{"compound": "LiB3S5", "space_group": "P1", "method": "r²SCAN", "electron effective mass m* [m_e]": 1.23}
{"compound": "C3HClTe3", "space_group": "P21/c, no. 14", "method": "HSE06+D3(BJ)", "electron effective mass m* [m_e]": 1.02}
{"compound": "α-oxygen (O)", "system": "-1.5% biaxial strain parallel to (100)", "method": "rVV10", "electron effective mass m* [m_e]": 2.28}
{"compound": "Sn2LaKO6", "space_group": "I-42m, no. 121", "system": "-1% biaxial strain parallel to (001)", "method": "PBEsol", "electron effective mass m* [m_e]": 0.33}